DFT results

We ran r2SCAN on the Cu-B pair (Cu on Ru's site and interstitial B) in Ru (P63/mmc) (cell with 96 lattice sites, defect–defect distance 1.94 Å, 2 bridging host atoms, B 5-fold coordinated to Ru) and found that its closest B-Ru contact is 2.01 Å.